DFT results

Mo8CuAg (space group P-1, #2) | PET-OMAD-S (machine-learned potential) | bulk modulus 228 GPa
ScTaAl4 (space group F-43m, #216) | PET-OMat-S (machine-learned potential) | aggregate compressional wave velocity V_P 6.494 km/s | transverse elastic wave velocity in the polycrystal 3.984 km/s | elastic Debye temperature θ_D 511.2 K
ordered Sc0.8Al0.2N (space group I4/m, #87) | PET-OMat-S (machine-learned potential) | average volume per atom 11 Å³ per atom
MgB2GeN4 (space group I-42m, #121) | evGW0@r²SCAN | theoretical minimum direct energy gap 4.705 eV